Computed values

Calculations on the removal of one surface atom as Ni(g) on NiAl(110) surface carrying 13.0 adsorbed hydrogen atoms per nm², with no adsorbates beforehand (0.92 nm² cell) with r2SCAN+rVV10 (remark: not checked against measurements; an upper bound) yield an energy cost of removal at the easiest site found, with any ligands abstracted from the surface of 5.57 eV.
Calculations on the removal of one surface atom as SiF3(g) on H-saturated Si(111) (one H bonded to each top Si atom) after 2.6 HF per nm² have been adsorbed (1.15 nm² cell) with rev-vdW-DF2//r2SCAN+rVV10 (remark: not checked against measurements; a rebuilt layer, which a real surface needn't reach; an upper bound) yield an energy cost of removal at the easiest site found, with any ligands abstracted from the surface of 3.05 eV.